Computed values

Compound & Symmetry & Case & Method & Result \\
\hline
Bi2Sb2S3Te3 & - & Sn-on-Bi substitution (SnBi) in a sheet, 1 in every 4 substituted & DFT (PBEsol) & cell parameter a 4.092 Å; b lattice parameter 7.093 Å; vertical height h between the lowest and highest atoms 7.206 Å; mean distance between the dopant and its 6 nearest neighbours 2.896 Å; relative variation of the area per atom -0.588 % \\
Ga3AlO6 & R3, #146 & - & DFT (PBE) & cell parameter a 5.001 Å; unit-cell edge length c 13.50 Å; D_calc 5.659 g/cm^3; average distance from each atom to its closest neighbor 1.927 Å; average nearest-neighbor distance around Ga (CN = 6) 2.029 Å \\
IrO2 & P42/mnm & Al substituting for Ir, 1 in 8 & DFT (r2SCAN) & cell parameter a 4.493 Å; unit-cell edge length c 3.132 Å; mean distance between the dopant and its 6 nearest neighbours 1.915 Å; volume change per atom -2.070 % \\
MgZn2O3 & P3m1, #156 & In-on-Zn substitution (InZn) (site 4 of 4), 1 in every 12 substituted & DFT (PBEsol) & cell parameter a 3.281 Å; unit-cell edge length c 15.63 Å; mean distance between the dopant and its 4 nearest neighbours 2.109 Å; volume change per atom 2.411 % \\